Computed values

hybrid DFT (HSE06) gives the (010) surface of monoclinic Tl2HfSe3 (P21/m) (5.9 Å slab) an electron affinity of 3.4 eV.